Within rVV10, CuFeSb (P4/nmm) is found to have a K<sub>0</sub> of 95 GPa.

Co<sub>7</sub>Au<sub>2</sub> (P-31m) was studied in SevenNet-l3i5 (machine-learned potential), where its K<sub>0</sub> equals 140 GPa.

MoW<sub>2</sub>Ge (Ama2) was studied in PET-OMat-S (machine-learned potential), where its K<sub>0</sub> equals 255 GPa.

Within r²SCAN+rVV10, FeGe<sub>2</sub>C<sub>6</sub>P<sub>6</sub> (P-31m) is found to have a K<sub>0</sub> of 32 GPa.